According to HSE, AlKSb4 in Pnma has a calculated lowest direct bandgap of 0.71 eV.
According to HSE, ordered BeTe0.6Se0.4 in I-4m2 has a calculated lowest direct bandgap of 2.71 eV.
At the HSE level, Os2PoTe3 in R-3 shows a calculated lowest direct bandgap of 0.39 eV.
According to HSE, ordered In2Ga1.5Al1.5O6N in P-6m2 has a calculated lowest direct bandgap of 2.67 eV and a bandgap calculated with spin–orbit coupling (SOC) of 2.66 eV.
At the HSE level, O2PdRb5Te in P4/mmm shows a calculated lowest direct bandgap of 1.79 eV.
According to HSE, Cu3GeO4 in C2/m has a calculated lowest direct bandgap of 2.65 eV.
According to HSE, Na3Li2SrNbNiAs4 in Pm has a calculated lowest direct bandgap of 0.85 eV.
At the HSE level, half-Heusler LuPdSb shows a calculated lowest direct bandgap of 1.11 eV.